First-principles data

With r²SCAN, we obtain for an O atom (bonded to 1 In and 3 Zn; 3.28 Å from the defect) at an O vacancy (charge 0; the missing O was bonded to 1 In and 3 Zn; nearest metals In at 1.6 Å, Zn at 1.8 Å, Zn at 2.2 Å, Zn at 2.6 Å and In at 3.2 Å) in amorphous InGaZnO4 (remark: not checked against measurements; a learned potential made the glass; with the core hole its sign may differ) a ΔEB(O 1s, initial state) with respect to the pristine-film O average of 0.22 eV and an initial-state chemical shift of the O 1s XPS binding energy from the same atom's defect-free value of 0.18 eV.